Computed values

Pt3AuZn4 (P4/mmm, No. 123), (110) face, film thickness 8.1 Å
functional: HISS
work function Φ: 4.8 eV

Hf3V2S10 (C2/m, No. 12), 2D form, 2L
functional: rVV10
work function Φ: 6.2 eV

Ta2Te3 (P2_1/m, No. 11), 2D form, 2L
functional: rVV10
work function Φ: 4.5 eV

IrNi2 (I4/mmm, No. 139), (001) face, film thickness 15.4 Å
functional: PBEsol
work function Φ: 5.0 eV

Au2Ag7Ga2 (C2/m), (010) surface, 8.0 Å film
functional: HSEsol
work function Φ: 4.4 eV

Co2AgAl3 (P4/mmm), (110) surface, 4.0 Å film
functional: PBEsol
work function Φ: 4.7 eV

Ru2CoAl3 (P4/mmm), (101) surface, 8.4 Å film
functional: PBEsol
work function Φ: 4.2 eV

Sc4Co2Cu (R-3m, No. 166), (0001) face, film thickness 14.1 Å
functional: r2SCAN
work function Φ: 2.8 eV

BaPdAg2 (R-3m), (10-10) surface, 8.0 Å film
functional: r2SCAN
remark: doubtful: the cells may differ in a second way, such as a distortion that only some of them made, so their differences needn't come from the stated change
work function Φ: 3.5 eV

TiIrGe (Pnma, No. 62), (001) face, film thickness 14.7 Å
functional: HSE06
work function Φ: 4.4 eV

Nb5Pd4As4 (I4/m, No. 87), (110) face, film thickness 22.2 Å
functional: PBEsol
work function Φ: 4.3 eV

NiAgCu4 (P-3m1, No. 164), (11-20) face, film thickness 7.8 Å
functional: HSE06
remark: doubtful
work function Φ: 4.1 eV

PtCu2Al (I-4m2, No. 119), (100) face, film thickness 3.7 Å
functional: PBEsol
work function Φ: 4.7 eV

SrRh2Bi2 (P21/m), (010) surface, 7.1 Å film
functional: MS0
work function Φ: 3.8 eV

TaNbMoMn (F-43m), (110) surface, 6.6 Å film
functional: r2SCAN
work function Φ: 4.7 eV

CaLaSe2 (I4_1/amd, No. 141), (001) face, film thickness 14.8 Å
functional: HISS
work function Φ: 2.1 eV

Mg2Y6C (C2/m, No. 12), (001) face, film thickness 11.4 Å
functional: r2SCAN
work function Φ: 3.8 eV

CaLa2Pd (Pnma, No. 62), (001) face, film thickness 9.6 Å
functional: HSE06
work function Φ: 3.0 eV

ZrNb2Te6 (C2/m), sheet, 2 layers
functional: r2SCAN+rVV10
work function Φ: 4.9 eV

CaScPt2Al (I-4m2), (100) surface, 8.3 Å film
functional: r2SCAN
work function Φ: 3.4 eV

ordered W0.5Mo0.5Al (P4mm, No. 99), (110) face, film thickness 9.1 Å
functional: HSE03+SOC
work function Φ: 4.5 eV

MnPtCuAl, (110)-oriented slab, about 11 Å thick, with indium in place of the outermost aluminum
functional: vdW-DF-cx
work function Φ: 4.4 eV

Ag2Cu5 (I4/mmm, No. 139), (100) face, film thickness 4.1 Å
functional: BLYP
work function Φ: 3.7 eV

NbPt3, (100)-oriented slab, about 9 Å thick, with palladium in place of the outermost platinum
functional: r2SCAN
work function Φ: 4.7 eV

Pt2PdSn6 (P-3m1, No. 164), (10-10) face, film thickness 15.7 Å
functional: HSE06
work function Φ: 4.4 eV

SrPdAl3, (100)-oriented slab, ~13 Å thick
functional: HISS
work function Φ: 3.9 eV

VRu, (110)-oriented slab, about 8 Å thick, with iron in place of the outermost ruthenium
functional: PBEsol
remark: doubtful
work function Φ: 4.5 eV

MgYAu4Zn2, (11-20)-oriented slab, ~9 Å thick
functional: HISS
work function Φ: 4.3 eV

Fe2Co3Pd3 (P3m1), (11-20) surface, 4.0 Å film
functional: r2SCAN
work function Φ: 4.4 eV

PtPd3Te8 (P-3m1, No. 164), (10-10) face, film thickness 10.5 Å
functional: TM
work function Φ: 4.9 eV

MgGa2 (P6_3/mmc, No. 194), (0001) face, film thickness 10.2 Å
functional: mBEEF
work function Φ: 4.5 eV

Nb5Te4 (I4/m, No. 87), (110) face, film thickness 7.3 Å
functional: PBEsol
work function Φ: 3.8 eV